Calculated properties

With r2SCAN, we obtain for a Zn atom (bonded to 5 O; 3.87 Å from the defect) at an O vacancy (charge +2; the missing O was bonded to 1 In, 1 Ga and 2 Zn; nearest metals Zn at 1.9 Å, Ga at 2.0 Å, Zn at 2.4 Å, In at 2.5 Å and Ga at 3.2 Å) in InGaZnO$_{4}$ in the amorphous state (remark: such values missed their lab check; a learned potential made the glass) a quadrupole coupling C_Q of ⁶⁷Zn of 11.9 MHz and a field-gradient asymmetry η of 0.49.
With PBEsol, we obtain for Ti2Ni-type Mg$_{2}$Pd (r2SCAN-relaxed structure) a mean Fermi velocity of 6.04 ×10⁵ m/s.
With optB88-vdW//rev-vdW-DF2, we obtain for the reaction TiCpCl* → TiCl* + (Cp)* on Si/Ti-terminated Ti5Si3(0001) (remark: the same calculation in rev-vdW-DF2 missed its lab check; the program warned about an electronic state; the saddle has no imaginary mode on a rigid slab) an activation barrier from the adsorbed reactant of 0.78 eV.
With r2SCAN+rVV10, we obtain for a C atom (bonded to 3 H and C; 1.8 Å above the adsorbate-free surface's top heavy atom) of intact adsorbed acetylacetone (enol) on hydroxylated α-Al$_{2}$O$_{3}$(0001) (5.1 terminal OH/nm², 5.1 bridging OH/nm²) (θ = 0.73 nm⁻²) (remark: a bond of the surface opens) a shortest bond length C-H of 1.09 Å, a longest bond length C-H of 1.10 Å and a bond length C-C of 1.49 Å.
Calculations on C on Si's site next to Ge on Si's site in β-Si3N4 (P63/m) (charge +1, spin 1/2, about C1 symmetry, nucleus: N with 2 Si at 1.72 to 1.73 Å, with the most spin) with r2SCAN on HSE06 geometries (remark: in a test radical the isotropic part was over 25% off the all-electron value) yield an isotropic ¹⁴N hyperfine coupling a of 47.1 MHz and an axial ¹⁴N hyperfine coupling b (A∥ = a + 2b) of 36.6 MHz.
With HSE06 ΔSCF, we obtain for a Hf atom (bonded to 6 O at 1.98 to 2.28 Å; 3.4 Å from the defect's centre; 3.6 Å into the amorphous HfO2 from the SiO2/HfO2 interface nearest the channel's lower face) at an O vacancy (charge +2; 4.8 Å into the amorphous HfO2 from the SiO2/HfO2 interface nearest the channel's upper face) in a stack of HfO$_{2}$/SiO$_{2}$ (IL)/Si(110) (remark: atoms' shifts narrowly missed their lab check; one small model of the interface; includes a wider rearrangement of the stack; without the defect, a final state kept from drawing electrons into an empty level; a final state kept from drawing electrons into an empty level; the frozen core made Hf's shifts 21% too large in test molecules) a core-level Hf 4f binding-energy shift (relative to the same atom without the defect) of 0.82 eV.
With HSE06 on r2SCAN geometries, we obtain for an O atom (bonded to 1 In and 2 Ga at 1.84 to 2.13 Å) in amorphous In-Ga-Zn oxide (In:Ga:Zn = 1:4:1) (defect-free, quenched sample 6) (remark: such values missed their lab check; a learned potential made the glass) a quadrupole coupling C_Q of ¹⁷O of 5.85 MHz.
Calculations on an O atom (bonded to 3 Ga; to 2 Ga without the defect; 2.98 Å from the defect) at an O vacancy (charge +2; the missing O was bonded to 3 Ga; nearest metals Ga at 2.1 Å, Ga at 2.6 Å, Ga at 2.7 Å, Ga at 2.9 Å and Ga at 3.8 Å) in amorphous gallium zinc oxide with an atomic Ga:Zn ratio of 5:1 with r2SCAN (remark: such values missed their lab check; a learned potential made the glass; includes a lasting rearrangement of the glass) yield a quadrupole coupling C_Q of ¹⁷O of 6.33 MHz and a field-gradient asymmetry η of 0.66.
With harmonic transition-state theory on rev-vdW-DF2, we obtain for the reaction Ni(CH2CHCH2)(Cp)* → Ni(Cp)* + CH2CHCH2* on Ni/Si-terminated NiSi(111) precovered with 1.7 CH2CHCH2 per nm² (1.16 nm² surface supercell) (remark: this method missed its lab check on clean surfaces' barriers; only an estimate, as no saddle converged; may be too fast, as any rise to the separated fragments isn't counted) a log10 of the forward rate constant in s⁻¹ (200 °C) of 8.6, a log10 of the forward rate constant in s⁻¹ (300 °C) of 9.4, a log10 of the forward rate constant in s⁻¹ (400 °C) of 10.0 and a log10 of the reaction probability per collision from the gas (300 °C, if the layer doesn't block it) of 0.0.
Calculations on the reaction Co(CH2CHCH2)(CO)3* → Co(CH2CHCH)(CO)3* + H* on Co/Si-terminated CoSi(100) precovered with 2.6 N(CH3)2 per nm² (1.56 nm² cell) with harmonic transition-state theory on optB88-vdW//rev-vdW-DF2 (remark: the same calculation in rev-vdW-DF2 missed its lab check on clean surfaces' barriers; may be too fast, as any rise to the separated fragments isn't counted) yield a log10 of the reaction probability per collision from the gas (300 °C, if the layer doesn't block it) of 0.0.
Calculations on an ordered monolayer of the phosphonic acid C6H6F9O3P (R-PO(OH)2 → RPO3H* + H*, R = 1H,1H,2H,2H-perfluorohexyl, H* on a surface anion) on pristine (110) surface of rutile SnO$_{2}$ (coverage 1.86 molecules nm⁻², 2 per surface cell) with rev-vdW-DF2 (remark: this kind of calculation missed its lab check; sensitive to the slab's thickness; protons moved, so the layer isn't quite the equation's product) yield a monolayer thickness (from the uncoated surface's top atom to the molecules', not counting H) of 5.5 Å.
Calculations on Ru(acac)2(CO)2 adsorbed on Ru(10-15) precovered with 5.9 NH per nm² (1.69 nm² cell, acac: acetylacetonate) with rev-vdW-DF2 (remark: the search may have missed a lower arrangement of the layer) yield a longest Ru-C bond length within the adsorbate of 1.96 Å.
Calculations on transport of a substitutional Mg atom with an accompanying vacancy on the Ni sublattice along the Σ3 (111)[1$\bar{1}$0] symmetric tilt grain boundary of CsCl-prototype NiAl with r2SCAN (remark: not checked against measurements; a path might leave an antisite behind; a lower path may exist) yield a migration barrier (along [1-10]) of 2.59 eV, a migration barrier (along [11-2]) of 2.59 eV, a migration barrier in the easiest direction minus the bulk's of -0.25 eV and a migration barrier in the easiest direction minus the bulk's, plus the segregation energy of -1.00 eV.
With r2SCAN+rVV10, we obtain for the etch step H(g) → H (on its neighbour Ge), with the surface's Ge-Ge parted (the first reaction of H• near the Ge-Ge back bond of (*Ge)2(*GeH)GeH) on Ge(100) 2×1 with both atoms of every dimer bearing one H (surface unit cell of 1.28 nm²) (remark: not checked against measurements) a reaction energy (from the separated reactants to the product) of -1.04 eV.
With r2SCAN with HSE06 band edges, we obtain for interstitial W ($\mathrm{W_{i}}$) in cubic Sc$_{2}$O$_{3}$ (remark: a lower state may be missing; an unsure finite-size correction; a charge may not be stable; such peaks were too low in GaN) an emission peak if radiative (electron capture at charge +3) of 2.22 eV.
Calculations on CoAl (Pm$\bar{3}$m) (fully relaxed (123)[11$\bar{1}$] shear deformation) with r2SCAN (remark: run without spin, though a magnetic state lies lower at the highest stress) yield a strain normal to the plane (at 1.4% shear strain) of -0.1 %, a strain normal to the plane (at 3.5% shear strain) of -0.1 %, a strain normal to the plane (at 7% shear strain) of 0.0 %, a strain normal to the plane (at 10.5% shear strain) of 0.3 %, a strain normal to the plane (at 14% shear strain) of 0.8 % and a strain normal to the plane (at 17.5% shear strain) of 1.5 %.
With RPBE, we obtain for Ti diffusion along the Σ11 [1$\bar{1}$0] symmetric tilt boundary with a (113) boundary plane in fcc Al (remark: the same calculation in r2SCAN missed its lab check) a migration barrier of the pair of substitutional Ti and a vacancy on Al sites (along [1-10]) of 1.02 eV and a migration barrier of the pair of substitutional Ti and a vacancy on Al sites (along [33-2]) of 1.53 eV.
Calculations on interstitial O near the interface of amorphous Al2O3 on amorphous SiO2 (4.7 Å into the amorphous Al2O3 from interface 1, bonded to 2 Al + 1 O at charge +1, bonded to 3 Al at charge -2) with HISS (remark: one site in one model; a metastable level in HSE06; includes a wider rearrangement of the stack; the defect moves or rebonds away from this site; not converged with the cell's size; its depth differs with its charge; the same calculation in HSE06 missed its lab check) yield a transition level above valence band of amorphous Al2O3 (-1/-2) of 1.97 eV.
Calculations on a Ga atom (bonded to 4 O; 3.34 Å from the defect) at an O vacancy with one H 6.8 Å away (charge +1; as H on metal; the missing O was bonded to 2 In, 1 Ga and 1 Zn; the metals nearest to the vacant site are Zn at 1.9 Å, In at 1.9 Å, Ga at 2.3 Å, In at 2.5 Å and In at 3.4 Å) in amorphous oxide with a metal composition of In:Ga:Zn = 3:2:1 with r2SCAN (remark: not checked against measurements; a learned potential made the glass; includes a lasting rearrangement of the glass; without the cell's charged background, about 0.2 eV higher per unit of positive charge; with the core hole its sign may differ) yield an initial-state Ga 1s binding-energy shift (relative to its element's mean in the defect-free film) of 0.29 eV and an initial-state Ga 1s binding-energy shift (relative to the same atom without the defect) of 0.20 eV.
Calculations on an O atom (neighbours Ga at 1.93 Å (which has 3 O), In at 2.15 Å (6 O), In at 2.22 Å (5 O); 2.9 Å from the defect) at an O vacancy holding one H (charge 0; as H on metal; the missing O was bonded to 1 In, 2 Ga and 1 Zn; nearest metals Ga at 1.8 Å, In at 1.9 Å, Zn at 2.6 Å, Ga at 2.6 Å and In at 3.6 Å) in amorphous oxide with a metal composition of In:Ga:Zn = 1:2:1 with r2SCAN (remark: a learned potential made the glass; this form is never the stable one in HSE06) yield a net s spin on the atom (in its PAW sphere) of 0.007 electrons and a net p spin on the atom (in its PAW sphere) of 0.071 electrons.
With PBEsol, we obtain for an isolated W adatom on Cu(111) whose top layer contains Ga at a fraction of 1/4 (remark: the same calculation in r2SCAN+rVV10 missed its lab check on metal adatoms; functionals disagree on its spin; the added element's arrangement is assumed) an adsorption energy from the free atom (negative if bound) of -3.720 eV.
Calculations on the C–Sc complex ($\mathrm{C_{O}}$–$\mathrm{Sc_{Zr}}$) in monoclinic ZrO$_{2}$ (charge 0, spin 1/2, on the O site with 3 Zr at a mean 2.09 Å, about C1 symmetry, nucleus: Zr with 6 O at 2.11 to 2.29 Å and 1 C at 2.22 Å, 2.22 Å from the atom with the most spin) with PBEsol on HSE06 geometries (remark: this charge is never the stable one; the isotropic part is numerically unsure by about 3 MHz; the isotropic part lacks core polarization) yield an isotropic ⁹¹Zr hyperfine coupling a of -33.8 MHz.
Calculations on the Na–Ti complex ($\mathrm{Na_{Mg}}$–$\mathrm{Ti_{Mg}}$) in MgO (most stable geometry for each charge state) with HSE06 (remark: the supercell may bias an open shell's anisotropy; not checked against measurements) yield a slope of the formation energy with tensile biaxial strain in the (001) plane (charge 0, minimum over orientations) of -104 meV/%, a slope of the formation energy with tensile biaxial strain in the (001) plane (charge 0, maximum over orientations) of -68 meV/%, a slope of the formation energy with tensile strain under uniaxial stress along [110] (charge 0, minimum over orientations) of -49 meV/% and a slope of the formation energy with tensile strain under uniaxial stress along [110] (charge 0, maximum over orientations) of -31 meV/%.
Calculations on N on O's site next to Zr on Hf's site in HfO2 (Pca21) (charge +1, at a 3-fold site of O, C1 symmetry, local vibrational mode: the only one) with RPBE at r2SCAN's lattice (remark: its lab check passed, but had no case like this; the structure may be metastable in r2SCAN; may lie within the host's longitudinal optical band) yield a harmonic wavenumber of 786 cm-1.
Calculations on cadmium-doped InSb (F-43m) with a dopant concentration of 9.0×10²⁰ atoms/cm³ (6.25% of the indium replaced) (periodic impurity array (q = 0), undoped r2SCAN+rVV10 latt. params., w/o SOC) with r2SCAN (remark: the same calculation in HSE06 missed its lab check) yield a calculated change in the band gap (undoped host with as many holes in jellium) of 0.008 eV, a rise of the absorption edge (undoped host with as many holes in jellium) of 0.621 eV, an optical effective mass (undoped host with as many holes in jellium) of 0.404 m_e and a unscreened plasma energy (undoped host with as many holes in jellium) of 1.75 eV.
With G0W0@ωB97X-D3(BJ)//ωB97X-D3(BJ), we obtain for gaseous SbCl3(py) (name: trichloro(pyridine)antimony) (remark: not checked against measurements) a binding energy of occupied level 14 (counted from the highest, with levels of like energy grouped) of 15.7 eV, a binding energy of occupied level 15 (counted from the highest, with levels of like energy grouped) of 16.9 eV, a binding energy of occupied level 16 (counted from the highest, with levels of like energy grouped) of 16.9 eV, a binding energy of occupied level 17 (counted from the highest, with levels of like energy grouped) of 17.7 eV, a binding energy of occupied level 18 (counted from the highest, with levels of like energy grouped) of 18.5 eV and a binding energy of occupied level 19 (counted from the highest, with levels of like energy grouped) of 21.3 eV.
Calculations on the vacancy–H complex ($\mathrm{V_{As}}$–$\mathrm{H_{i}}$) in CuAu-I ordered In$_{0.5}$Ga$_{0.5}$As (P$\bar{4}$m2) (In and Ga in alternate (001) planes (the real alloy is mostly random), charge +2, C2v symmetry, local vibrational mode: the 2nd highest of 3, a bend or wag of H across its bonds to In and In) with r2SCAN (remark: the structure may be metastable in r2SCAN) yield an isotope shift of the harmonic wavenumber (D in place of the defect's H) of -197.3 cm-1 and a harmonic H/D wavenumber ratio (D in place of the defect's H) of 1.407.
With rev-vdW-DF2//r2SCAN+rVV10, we obtain for ZrCp(NMe2)3 adsorbed on hydroxylated wurtzite ZnO(0001), with 5.6 bridging OH per nm² (molecular adsorbate, areal density 0.92 nm⁻²) (remark: not checked against measurements; partly dissociated, with a bond stretched by over 18%; the slab has an unscreened polarization field; a bond of the surface opens) an adsorption energy (negative if bound) of -1.95 eV.
Calculations on the reaction acac* → CH3C(O)CHC(CH2)O* + H* on Al/Cu-terminated θ-CuAl2(101) (acac: acetylacetonate) with optB88-vdW//rev-vdW-DF2 (remark: the same calculation in rev-vdW-DF2 missed its lab check) yield an activation barrier from the adsorbed reactant of 1.06 eV.
With HSE06, we obtain for Se on the N site ($\mathrm{Se_{N}}$) in AlN (overall spin moment 0 μB when the defect charge is +1, 1 μB when it is 0) (remark: from an extrapolated curve; such barriers missed their lab check, and real ones can be far lower) a classical capture barrier from the configuration-coordinate curves (electron capture at charge +1) of 0.15 eV and a Marcus capture barrier (electron capture at charge +1) of 0.16 eV.
Calculations on the wet-etch step in which aqueous H$_{2}$PO$_{4}$⁻ breaks the Si-O bond of the SiO$_{2}$ cluster model Si(OSiH$_{3}$)(OH)$_{2}$-OH (3 added explicit waters, c(etchant) = 1 mol/L, along the associative path) with ωB97M-V/SMD//B3LYP-D4 (remark: this method missed its lab check) yield an electronic energy of the reactant complex relative to the separated reactants of -60.2 kJ/mol, an electronic energy of the first transition state relative to the separated reactants (Si-O forms) of -29.0 kJ/mol, an electronic energy of the first intermediate relative to the separated reactants (adduct) of -36.1 kJ/mol, an electronic energy of the second transition state relative to the separated reactants (H transfer) of -13.3 kJ/mol, an electronic energy of the second intermediate relative to the separated reactants (adduct) of -32.0 kJ/mol and an electronic energy of the third transition state relative to the separated reactants (Si-O breaks) of -23.7 kJ/mol.
With HSE06 on r2SCAN+rVV10 geometries, we obtain for wurtzite AlN with Zr on 6.25% of the cation sites and compensating vacancies on 2.08% of the cation sites ((0001) film at -1% biaxial strain, one quasi-random Al44Zr3N48 cell, lowest unconstrained path found for polarization reversal in 48 formula units) (remark: not checked against measurements) a switching barrier of 72.8 meV per formula unit.